Calculated properties

GGA-PBE predicts that SiSn (space group Pmma) has an E_form of 0.16 eV atom⁻¹.
revPBE+D3(BJ) predicts that AlAs3Ga2 (space group Pm, monoclinic) (remark: doubtful: it includes the strain energy of another functional's geometry) has an E_form of -0.33 eV atom⁻¹.